r2SCAN run on amorphous InGaZnO4 quenched at 270 K/ps, O atom (bonded to 1 In and 3 Zn; 3.91 Å from the defect) at an O vacancy holding one H (charge +1; as H on metal; the missing O was bonded to 2 In and 2 Zn; nearest metals Zn at 2.0 Å, Zn at 2.0 Å, In at 2.1 Å, Zn at 3.2 Å and Ga at 3.3 Å) (remark: not checked against measurements; a learned potential made the glass; includes a lasting rearrangement of the glass; without the cell's charged background, about 0.2 eV higher per unit of positive charge; with the core hole its sign may differ) finished: initial-state O 1s core-level shift (CLS) from the mean O binding energy in the defect-free film = -0.11 eV, O 1s BE shift (initial state only, same atom, defective minus pristine) = -0.06 eV